Simulation summary

MACE-MPA-0 (machine-learned potential) gives BaIrPdO6 [P312] (-1.6% biaxial strain in the (0001) plane) a strain energy per atom of 4.214 meV atom⁻¹ and an average of the two in-plane principal stresses (tension taken as positive) of -2.675 GPa.

SCAN gives Hf2NbInC [P4/mmm] a mean atomic volume of 17.4 Å^3/atom.